Simulation summary

formula	symmetry	case	theory	remark	result
dissociation of adsorbed SiH3CH3 into adsorbed CH3 and SiH3 on the Co/Si-terminated CoSi(100) surface bearing 1.3 N,N'-diisopropylacetamidinate (iPr-amd) per nm²	-	1.56 nm² cell, iPr-amd: N,N'-diisopropylacetamidinate	rev-vdW-DF2	this method missed its lab check on clean surfaces' barriers; the barrier may be too high, as the path starts above the reactants' lowest state	reverse activation energy relative to the separately adsorbed products 1.20 eV; TS energy vs. gas-phase reactant -0.12 eV
hydroxylated monoclinic HfO2(-111), with 2.3 terminal OH and 2.3 bridging OH per nm²	-	O atom (in C5CrO5; bonded to C, and to Hf of the surface; one of 2 alike) of the adsorbed product of the step Cr(CO)6 → Cr(CO)5* + CO, coverage 0.76 per nm²	r²SCAN ΔSCF on r²SCAN+rVV10 geometries	its lab check passed, but had no case like this; the product may have lower forms	O 1s core-level shift excluding final-state screening, relative to the same line of the substrate 2.74 eV
GaAl7N8	Cm	Ba on the Al site (Ba(Al)), an ordered alloy, on the 2a site with 4 N neighbours at a mean 1.90 Å	r2SCAN meta-GGA	-	unpaired electron count at charge 0 1; unpaired electron count at charge -1 0.0
OH-terminated amorphous SiO2 (4.1 OH nm⁻²)	-	F atom (bonded to Ta; F-Ta 1.87 Å; one of 4 alike) of intact adsorbed TaF5, coverage 0.69 per nm²	r²SCAN ΔSCF on r²SCAN+rVV10 geometries	not checked against measurements; one small patch, and a learned potential made the glass; the surface is metastable, as it has a lower form	F 1s core-level shift vs. the mean of the 5 F atoms bonded to Ta in gas-phase TaF5 -1.61 eV; initial-state part of the F 1s BE shift, referenced to F bonded to Ta in gaseous TaF5, mean over 5 such atoms -0.88 eV; final-state component of the F 1s core-level shift (CLS) vs. F bonded to Ta in gas-phase TaF5, mean of 5 such atoms -0.73 eV
diamond cubic Si	Fd-3m	In on Si's site next to interstitial Cr, charge +1, spin 2, about Cs symmetry, nucleus: Cr with 9 Si at 2.52 to 2.85 Å and 1 In at 2.61 Å, part of the defect and with the most spin	DD-PBE0 on HSE06 geometries	transition-metal guests' couplings missed their lab check; the orbital term is left out, and may be large	Fermi contact hyperfine coupling of ⁵³Cr 15.4 MHz; chromium-53 anisotropic hyperfine coupling T (A∥ = a_iso + 2T) -2.50 MHz
titanium disilicide	Fddd	freestanding 2.98-nm-thick (001)-oriented thin film, with a the shortest axis and c the longest, 14 atomic layers, with 5.1 H atoms/nm² adsorbed in an ordered layer on the top face	RPBE on rescaled r²SCAN geometries	this method missed its lab check on elements' work functions	work function Φ averaged over both faces 3.68 eV
H-saturated diamond(111)	-	neutral S atom on C's site, 0.88 nm² cell	rev-vdW-DF2//r²SCAN+rVV10	r2SCAN+rVV10 missed its lab check; a carrier lies partly on the slab's underside; its electronic state is in doubt; the dopant has lost some of that site's bonds	segregation energy from the eighth atomic layer to the third atomic layer (negative if favourable) -1.92 eV
rock-salt PbSe	Fm-3m	Al on Pb's site	DD-RSH-CAM	-	nearest-neighbor Al-Se distance (charge state +1) 2.42 Å; displacement of Al from the lattice site in charge state +1 0.66 Å
amorphous mixed oxide of indium, gallium and zinc in the atomic proportions 2:1:1	-	O atom (bonded to 2 Ga and 1 Zn; 2.94 Å from the defect) at interstitial H (charge +1; as a hydroxyl; nearest metals Ga at 2.4 Å, Ga at 2.6 Å, Ga at 2.8 Å, In at 3.1 Å and Zn at 3.1 Å)	HSE06 on r²SCAN geometries	such values missed their lab check; a learned potential made the glass; the sign means little, as η is near 1	oxygen-17 quadrupolar coupling C_Q 4.70 MHz
solid PbF2	Fm-3m	etch reaction PbF2(s) + HCl(g) → PbFCl(g) + HF(g)	r²SCAN+rVV10	-	total reaction energy per atom removed 2.19 eV
4H-carborundum	-	pair made of vanadium on the Si site and interstitial H, on the quasi-cubic site of Si, net spin 0 μB at charge +2 and 1 μB at charge +1	HISS	-	mass-weighted displacement ΔQ between charge states +2 and +1 1.29 amu^½ Å; largest atomic displacement between the +2 and +1 charge states 0.20 Å
ruthenium (10-10) surface, bare before adsorption, with 13.1 × 10¹⁴ I atoms/cm² adsorbed	-	removal of one surface atom as RuI4(g), 0.92 nm² cell	r²SCAN+rVV10	not checked against measurements; a rebuilt layer, which a real surface needn't reach; an upper bound; its electronic state is in doubt; r2SCAN+rVV10's magnetism here may be an artefact	removal energy of the most easily removed site found, with surface species providing any ligands 1.22 eV
β-gallium sesquioxide	C2/m	W on the Ga site (W(Ga)), charge +1, spin 1, on the Ga site with 6 O at a mean 2.00 Å, about C1 symmetry, nucleus: Ga with 4 O at 1.82 to 1.87 Å, 3.36 Å from the atom with the most spin	DD-PBE0 on HSE06 geometries	the isotropic part lacks core polarization	gallium-69 contact hyperfine constant 38.7 MHz; dipolar hyperfine coupling T(⁶⁹Ga) (A∥ = A_iso + 2T) 1.62 MHz
corundum (aluminum(III) oxide)	-	Ca–Ge complex (Ca(Al)–Ge(Al)), in its lowest form at each charge	DD-r²SCAN	not checked against measurements	E(+/2+) - E_VBM 1.30 eV; ∂(ε(+2/+1) − E_VBM)/∂P -10 meV/GPa; shift per unit pressure of the (+2/+1) trap depth measured from the conduction band edge, E_C − E_T 61 meV/GPa
bare (111)-oriented iridium surface	-	ordered monolayer of the thiol C2H6S (R-SH → RS* + ½ H2, R = ethyl), 5.24 molecules per nm², 1 per cell	BEEF-vdW on rev-vdW-DF2 geometries	this kind of calculation missed its lab check; such changes were mostly too negative	work function shift ΔΦ on coating -2.07 eV
MoOCl3 + SiCl3 → MoOCl2 + SiCl4 TS (abstraction, gas phase)	-	triplet path	ωB97X-D3(BJ)	-	imaginary frequency magnitude 50 cm⁻¹; length of the additional Mo-Si bond between the two reactants 2.74 Å; Mo-Si Mayer bond order (extra bond between the reactants) 0.46; net Hirshfeld charge on the first reactant moiety -0.10 e; spin density summed over the first reactant's atoms 1.57
lanthanum- and potassium-codoped perovskite CaTiO3, 1 La and 1 K for Ca per 8 formula units	-	lowest arrangement found, stress-free, space group R3, pseudocubic axes a ≤ b ≤ c, single domain at 0 K and fixed strain	DFT-LDA	the same calculation in r2SCAN+rVV10 missed its lab check; the perovskite cell's tilts and polarity may come from its cation order; the cell is polar, so this may be a frozen ferroelectric's response; r2SCAN+rVV10 overestimates undoped CaTiO3's permittivity	⟨ε_s⟩ 113; static relative permittivity along the a axis 113; static dielectric constant along b 113; static k value in the c direction 113
selenium-doped 4H-SiC (P6_3mc) with [Se_C] = 7.6×10²⁰ cm⁻³ (1.56% of that sublattice)	-	periodic array of neutral dopants, site beside 4 Si (hexagonal), at the undoped r2SCAN lattice, site symmetry m, no spin-orbit coupling	r2SCAN meta-GGA	not checked against measurements; another form is close in energy, and other methods may prefer it	doping-induced energy shift of the bottom level of the split CB edge manifold -0.912 eV; spectral weight (split conduction band edge, lowest level) 13 %; shift with doping of the next-to-lowest level of the split conduction band minimum (CBM) -0.087 eV; spectral weight of the first excited sublevel of the split conduction band minimum (CBM) 16 %; energy shift upon doping of the third-lowest level of the split conduction band minimum -0.021 eV; spectral weight of the third-lowest level of the split bottom of the conduction band 59 %
isolated Sn adatom at the B-type step (triangular microfacet) on Rh(111)	-	-	transition-state theory on PBEsol	the same calculation in r2SCAN+rVV10 missed its lab check on barriers	interlayer mass-transport rate per path, hopping mechanism, downward, at 25 °C 430 s⁻¹; interlayer mass-transport rate per path, hopping mechanism, downward, at 100 °C 34000 s⁻¹; interlayer mass-transport rate per path, hopping mechanism, downward, at 250 °C 5.1e+06 s⁻¹; interlayer mass-transport rate per path, hopping mechanism, downward, at 400 °C 8.1e+07 s⁻¹
amorphous mixed oxide of indium, gallium and zinc in the atomic proportions 2:1:3	-	O atom (neighbours Zn at 1.97 Å (which has 4 O), In at 2.14 Å (5 O), Zn at 2.20 Å (4 O), In at 2.29 Å (6 O)), defect-free, quenched sample 4, 1 eV broadening, energy scale calibrated to ZnO's measured peak	r²SCAN with half a core hole	such values missed their lab check; a learned potential made the glass	oxygen K-edge photoabsorption onset (defined by σ reaching 0.25 Mb) 530.88 eV; center of gravity of the O K-edge absorption from 528 to 548 eV 538.13 eV; E_peak (O K-edge XAS, peak 1 of 2) 533.1 eV; O K-edge XAS peak position (peak 2 of 2) 538.0 eV
a free-standing (101) film of 8 cation layers cut from polar orthorhombic (Pca21) ZrO2	-	polar axis c, 1×2 cell, with 1 × (OH⁻ added on the positive face and H⁺ added on the negative face) per 74 Å² cell	r²SCAN on r²SCAN+rVV10 geometries	not checked against measurements; includes the effect of the field from its faces' net charge; the bare film is only metastable	H2O uptake energy of the bare film, normalised to the number of charge pairs placed on its faces (negative if favourable) -3.674 eV
ScBr2I + HI → ScBrI2 + HBr (gas-phase protonolysis)	-	-	ωB97X-D3(BJ)	-	length of the reacting Sc–Br bond in the first reactant 2.41 Å; MBO of the reacting Sc–Br bond in reactant 1 1.12; Hirshfeld partial charge on the Sc atom of the first reactant 0.55 e; d(H–I) of the reacting bond in the second reactant 1.61 Å; H-I Mayer BO (reacting bond, reactant 2) 0.99
reaction ScCp3* + H* → ScCp2* + CpH* on Al/Sc-terminated Al3Sc(111) precovered with 6.9 H per nm²	-	2.03 nm² cell	optB88-vdW//rev-vdW-DF2	the same calculation in rev-vdW-DF2 missed its lab check on clean surfaces' barriers; the surface itself rearranges; the search may have missed a lower arrangement of the layer; a lower path, on which other bonds change too, may exist; only an estimate, as no saddle converged	ΔE‡ from the separately adsorbed reactants 2.04 eV
oxidation of the Ga–P bond in the GaP cluster model Ga(OH)2(H2O)-PH2 by Br2 in aqueous solution	-	3 further explicit waters, etchant at 1 mol/L, multistep oxidation	LC-ωPBE-D3(BJ)/SMD//B3LYP-D4	this method missed its lab check; includes the metal's uptake of water; the metal may hold too few waters	Gibbs energy of the intermediate relative to the separated reactants (with the bond whole and no new group other than water on the metal after the oxidant has split, 25 °C) -163.4 kJ/mol